Calculated properties

Crystal, Case, Functional, Remark, Bader charge of the reacting Ge atom at the transition state [e], Bader charge of the reacting O atom at the transition state [e], Bader charge of the reacting Se atom at the transition state [e], Bader charge of the reacting Si atom at the transition state [e]
α-cristobalite SiO2(101) with 4.9 single silanols per nm², "reaction O-Ge(OEt)3* + Se(SiMe3)2 → O-Ge(OEt)2(Se(SiMe3))* + SiMe3(OEt) (ligand swap with a co-reactant; following O-H* + Ge(OEt)4 → O-Ge(OEt)3* + EtOH; the grafted Ge is bonded to one O of the surface), 1.63 nm² cell", r²SCAN+rVV10, charges from the smooth valence density, 2.23, -1.30, -0.94, 2.72